Computed values

compound  space group  method  G [GPa]  elastic modulus [GPa]  Poisson's ratio ν  ρ [g/cm3]  incompressibility K [GPa]  elastic anisotropy (universal index)  observed
Al$_{3}$GeNi$_{4}$  R3, no. 146  DFT (r2SCAN)  88.2  226  0.28  6.69  171  0.08  -
Sr2LaAgSe4  P2/m  r2SCAN+rVV10  24.3  63.1  0.30  5.40  52.5  0.44  -
Mg2SnF6  P-31m  DFT (r2SCAN)  28.8  76.6  0.33  3.83  73.4  0.88  -
CaCu5-type YFe5  P6/mmm  DFT (r2SCAN)  60.2  155  0.28  6.82  118  0.15  -
Sc$_{3}$Sn  Pm$\bar{3}$m, no. 221  DFT (r2SCAN)  45.7  113  0.23  4.57  69.7  0.54  -
In$_{2}$O$_{5}$Zn$_{2}$  R3m, no. 160  DFT (r2SCAN)  47.7  130  0.36  6.30  153  0.38  -
Ba3Ag4Al2  C2/m  DFT (r2SCAN)  11.3  30.4  0.35  5.63  33.0  2.3  -
Ge$_{2}$Ni$_{3}$Ti  P6$_{3}$/mmc, no. 194  DFT (r2SCAN)  67.8  181  0.33  8.14  181  0.14  -
K$_{4}$S$_{11}$Ta$_{2}$  P$\bar{1}$, no. 2  r2SCAN+rVV10  7.7  20.0  0.29  3.26  14.8  2.1  -
Al$_{4}$Cu$_{2}$Sc$_{3}$  C2/m, no. 12  DFT (r2SCAN)  62.7  153  0.22  3.93  87.9  0.43  -
C$_{3}$NTi$_{8}$  P6$_{3}$mc, no. 186  DFT (r2SCAN)  86.9  222  0.28  4.62  164  0.24  -
AlPO4-31  R-3  DFT (r2SCAN)  13.3  32.1  0.21  1.93  18.3  5.8  AlPO4 (berlinite, P3121): shear modulus = 33 GPa (single crystal, 298 K, isotropic average), bulk modulus = 29.3 GPa (298 K, adiabatic, constant electric field); AlPO4 (phase not stated): density = 2.59 g/cm³ (288 to 298 K); AlPO4 (α-quartz type, P3121): Poisson's ratio = 0.09 (298 K, Hill average from single-crystal constants, ultrasonic pulse)
GaLa$_{3}$O$_{6}$  Cmc2$_{1}$, no. 36  DFT (r2SCAN)  47.1  125  0.33  6.12  123  0.26  -
Ca2PdScO6  P21/c  DFT (r2SCAN)  74.3  193  0.30  4.59  162  0.12  -
Sc6Co2Pt  Immm  DFT (r2SCAN)  34.1  90.5  0.33  5.69  88.0  0.36  -
double perovskite DyO$_{6}$SbSr$_{2}$  -  DFT (r2SCAN)  79.0  201  0.27  6.56  147  0.14  DyO6SbSr2 (tetragonal): density = 6.64 g/cm³
Ir$_{3}$Se$_{4}$Te$_{2}$  C2/m, no. 12  DFT (r2SCAN)  58.2  148  0.27  10.2  102  0.82  -
Sr2Al  C2/m  DFT (r2SCAN)  11.6  29.0  0.25  2.65  18.9  1.0  -
MgO$_{9}$Sr$_{3}$V$_{2}$  P$\bar{3}$m1, no. 164  DFT (r2SCAN)  97.6  241  0.23  5.09  151  0.10  -
AsMnSe  Pmn2$_{1}$, no. 31  DFT (r2SCAN)  32.9  83.6  0.27  5.63  59.7  0.22  -
SrIrSi  P4/nmm  r2SCAN+rVV10  38.2  89.1  0.17  7.09  26.2  4.7  -
C$_{3}$Hf$_{4}$O  Cmmm, no. 65  DFT (r2SCAN)  179  431  0.20  12.9  241  0.03  -
Cu$_{3}$La$_{2}$  Cmcm, no. 63  DFT (r2SCAN)  13.7  37.9  0.39  6.93  55.5  0.38  -
C11H9N3O2S  P21  r2SCAN+rVV10  6.5  16.6  0.28  1.49  11.6  2.6  -